First-principles data

With r2SCAN+rVV10, we obtain for a wurtzite-phase Zn0.67Mg0.33O (0001) layer between two grounded Zr (0001) contacts (8 cation planes thick, ordered alloy with zigzag chains of the rarer cation, hcp Zr strained to fit the film, single domain) (remark: not checked against measurements; an interface reacted; carriers spilled into the film in r2SCAN+rVV10, so barriers and fields reflect a pinned band edge, not the interface) a through-thickness electric field in the film (positive along P, negative against it) of 5.3 MV/cm.